am-HfO2 with 6.7 F per nm² of surface, top Hf atom (originally bonded to 5 F and 1 O) carrying 4 HCOO (the surface has 4 F fewer), 1.19 nm^2 surface supercell; r²SCAN+rVV10 (remark: a state may be metastable; one patch of a glass that a learned potential made; the surface is metastable, as it has a lower form); net Bader charge on the Hf atom 2.76 e; sum of the Bader charges of the ligands -2.90 e; displacement of the Hf atom toward the vacuum 0.45 Å; smallest bond length linking the hafnium atom to the surface 1.92 Å; CN of Hf to the surface (remaining bonds, excluding ligands) 2
bare monoclinic HfO2(-111), top Hf atom (originally bonded to 6 O) carrying 2 tfac (the surface has 2 H on its O atoms; tfac = trifluoroacetylacetonate), 1.31 nm² cell; r²SCAN+rVV10 (remark: a state may be metastable); net Bader charge on the Hf atom 2.76 e; sum of the Bader charges of the ligands -1.52 e; displacement of the Hf atom toward the vacuum 0.03 Å; smallest bond length linking the hafnium atom to the surface 2.05 Å; CN of Hf to the surface (remaining bonds, excluding ligands) 5